Calculated properties

Q: What does r2SCAN meta-GGA give for B4YZr [No. 191]?
A: The density of states within about 0.2 eV of the Fermi level is 0.223 states/eV per atom, the Drude plasma energy (mean over directions) is 5.261 eV, the Drude plasma energy (in the basal plane) is 5.467 eV, the Drude plasma energy (along c) is 4.821 eV, the resistivity times mean free path, ρλ (mean over directions) is 13.10 10⁻¹⁶ Ω m² and the resistivity times mean free path, ρλ (in the basal plane) is 12.02 10⁻¹⁶ Ω m².

Task: estimate the GGA-PBEsol result for rock-salt CaTe [Fm-3m].
Answer: static dielectric constant 12.5

Task: estimate the r2SCAN meta-GGA result for BaNa2Se4Si [No. 121].
Answer: calculated smallest direct gap 2.669 eV

Q: What does vdW-DF give for Al5IrLa [No. 123]?
A: The density of states within about 0.2 eV of the Fermi level is 0.288 states/eV per atom.

Task: estimate the GGA-PBEsol result for AlB4N5 [No. 119] (-1% uniaxial strain along [110]).
Answer: energy relative to the unstrained cell 1.111 meV/atom and uniaxial stress, positive in tension -5.044 GPa

Q: What does GGA-PBEsol give for Cd4O8SiSn [No. 82]?
A: The bulk modulus is 63 GPa.

Q: What does PET-OMAD-S (machine-learned potential) give for GaGe3Ti2 [No. 38] (+1.6% biaxial strain in the (001) plane)?
A: The volume is 15.9 Å³ per atom.

Q: What does WC give for NbSi [No. 225] (remark: doubtful: it includes the strain energy of another functional's geometry)?
A: The formation energy is -0.26 eV per atom.

Q: What does SOGGA11 give for O4PtSr3 [No. 139] (remark: without LO-TO splitting)?
A: The highest zone-center phonon is 646 cm⁻¹.

Task: estimate the DFT-LDA result for TiNiSi4 [P4/mmm] (-0.8% biaxial strain in the (100) plane).
Answer: density of states within about 0.2 eV of the Fermi level 0.367 states/eV per atom

Q: What does r²SCAN+SOC give for Mg6SnAl [P4/mmm] (remark: doubtful: the k-mesh, or the interpolation on it, may be too coarse)?
A: The density of states within about 0.2 eV of the Fermi level is 0.395 states/eV per atom.

Task: estimate the GGA-PBEsol result for CdLa3O [No. 221].
Answer: volume 25.1 Å³ per atom

Q: What does HSE06 hybrid DFT give for BiNbO4 [Cmc21]?
A: The formation energy is -2.12 eV per atom.

Q: What does r2SCAN meta-GGA give for AlN [No. 160]?
A: The lattice constant a is 3.096 Å, the lattice constant c is 37.68 Å, the density is 3.265 g/cm³ and the mean distance to the nearest neighbour is 1.890 Å.
In experiments on AlN (P63mc), the density is 3.255 g/cm³ (ceramic, 98-99.8% purity).

Q: What does r2SCAN meta-GGA give for Al2InN5Sc2 [No. 44]?
A: The highest zone-centre vibration of the computed cell is 722.0 cm⁻¹.

Task: estimate the HSEsol result for RuPt [P4/mmm].
Answer: density of states within about 0.2 eV of the Fermi level 1.007 states/eV per atom and mean Fermi velocity 6.216 10⁵ m/s

Q: What does AM05 give for BaNi2O7Pb2 [No. 139] (remark: not the ground state)?
A: The magnetic moment is 0.28 μB per atom.

Task: estimate the MACE-MPA-0 (machine-learned potential) result for InN2Sc [No. 12].
Answer: volume 12.2 Å³ per atom

Task: estimate the r2SCAN meta-GGA result for Al3GaInN5 [No. 160].
Answer: lowest optical phonon at the zone centre (negative if imaginary) 78.81 cm⁻¹, mean lattice thermal conductivity at 300 K 83.82 W/(m K), lattice thermal conductivity across the c axis at 300 K 110.0 W/(m K) and mean lattice thermal conductivity at 300 K with a single isotope of each element 86.22 W/(m K)

Q: What does PET-OMat-S (machine-learned potential) give for ClHIK [No. 6]?
A: The lowest optical phonon at the zone centre (negative if imaginary) is 48.11 cm⁻¹.

Q: What does r2SCAN meta-GGA give for Al2In2P3Sb [No. 160] (remark: without LO-TO splitting)?
A: The highest zone-center phonon is 436 cm⁻¹.

Task: estimate the TPSS result for Pt2S3Se [No. 6] (on the lattice of Sn2S3Se).
Answer: calculated smallest direct gap 1.201 eV

Q: What does vdW-DF3-opt1 give for Ag2V3 [No. 139]?
A: The density of states within about 0.2 eV of the Fermi level is 0.762 states/eV per atom.

Q: What does rev-vdW-DF2 give for MgZnCdHgSe4 [I-4]?
A: The hole mass (harmonic mean over directions) is 0.147 m_e.

Task: estimate the AFQMC result for BrCl4IRb2Se [No. 107].
Answer: cohesive energy 2.517 eV/atom

Q: What does PET-OMat-S (machine-learned potential) give for Be3MgSeTe3 [No. 160]?
A: The volume is 23.9 Å³ per atom.

Task: estimate the SevenNet-0+D3(BJ) (machine-learned potential) result for Ba4BiSb3O10 [P1].
Answer: formation energy -2.15 eV per atom

Q: What does DFT-LDA give for zincblende MgTe?
A: The static dielectric constant is 7.9.
Experimentally, MgTe (β, wurtzite, P63mc) has a static permittivity of 6.1.

Q: What does r²SCAN+D4 give for BrH3S [No. 160] (-3% uniaxial strain along [1-100]) (remark: doubtful: it relaxed to a cell whose proportions differ from the given one's by over 8%)?
A: The volume is 15.1 Å³ per atom.

Task: estimate the r2SCAN meta-GGA result for HI2K [No. 140] (+1.5% biaxial strain in the (001) plane).
Answer: strain normal to the (001) plane -1.145 %

Task: estimate the GFN1-xTB (tight binding) result for Si3Sn [No. 59] (remark: without LO-TO splitting).
Answer: highest zone-center phonon 489 cm⁻¹

Q: What does PET-OMat-S (machine-learned potential) give for Ca2CuO3 [No. 71] (-1% uniaxial strain along [100])?
A: The energy relative to the unstrained cell is 0.642 meV/atom and the uniaxial stress, positive in tension is -1.632 GPa.